| Formula | Space group | System | Theory | N(E) within ~0.4 eV of E_F [states/eV per atom] |
|---|---|---|---|---|
| Pd5AuIn3 | P63/mcm | Li substituting for Pd (14-fold site), 1 in 20 | r2SCAN+SOC | 0.347 |